At the r2SCAN+rVV10 level, Ti2FeCo2Sb2 (space group P-4m2, no. 115) shows an energy of formation of -0.38 eV/atom.